Simulation summary

Crystal & Symmetry & System & Method & Remark & Result \\
\hline
Pt3Ag5 & R-3m & neutral H interstitial, 32-atom cell, Pt-rich & vdW-DF2 & doubtful: it includes the strain energy of another functional's geometry & energy of formation 0.8 eV \\
WRuNiSi3 & R3m & - & r²SCAN & - & cell length a 3.900 Å; c-axis lattice parameter 20.04 Å; theoretical density 8.075 g/cc; mean nearest-neighbour distance 2.409 Å; shortest interatomic distance 2.393 Å \\
PdAgSn4 & P4/mmm & (101) surface, 15.1 Å film & rev-vdW-DF2 & - & density of states within about 0.2 eV of the Fermi energy 0.489 states/eV per atom \\
ordered Cs1.5Rb0.5S & P-4m2 & - & DD-r2SCANH & - & calculated largest gap near EF 3.971 eV; calculated HOMO-LUMO gap 3.971 eV \\